Simulation summary

When cubic cobalt (Co) (space group Fm-3m) is calculated with GGA-PBEsol, the unit-cell edge length a is 3.465 Å. As measured, it has a = 3.554 Å (fcc, powder, in Co-W compact annealed at 800 C, X-ray diffraction). When Zn_In in CuPt-type In0.5Ga0.5P (1 of 7 replaced) is calculated with GGA-PBE, the unit-cell edge length a is 4.014 Å, the c is 19.89 Å, the ⟨d_NN⟩ (dopant site, 4-fold coordination) is 2.373 Å and the relative change in volume per atom is -2.148 %.